r²SCAN+rVV10 predicts that monolayer Cl-terminated Si(111) (one Cl per top Si atom) after uptake of a further 1.7 Cl atoms per nm² (1.15 nm² cell) (remark: a rebuilt layer, which a real surface needn't reach; from a provisional projection) has a mean ICOHP of the intact back bonds to Si before the modification (surface Si bonded to 1 Cl of the added atoms) of -5.52 eV and a mean ICOHP of the intact back bonds to Si after the modification (surface Si bonded to 1 Cl of the added atoms) of -5.71 eV.